Calculated properties

| compound | space group | system | functional | result | experimental value |
|---|---|---|---|---|---|
| MgRuSn4 | I4/mcm | point defect V_Ru (q = 0), vs. pure elements, 24 atoms/cell | PBE | defect formation enthalpy ΔH_f 1.99 eV | - |
| 4H-ZnS | P6_3mc | - | HSE03 | calculated largest energy gap near the Fermi level 3.310 eV; calculated E_gap (HOMO-LUMO) 3.310 eV | band gap = 3.85 eV (4H) |
| wurtzite MgTe | - | (10-10) surface, slab thickness = 4.0 Å | LDA | ionization potential 6.01 eV | - |
| CeFeSi | P4/nmm | - | PBEsol | largest local spin magnetic moment μ_spin 0.185 Bohr magnetons | - |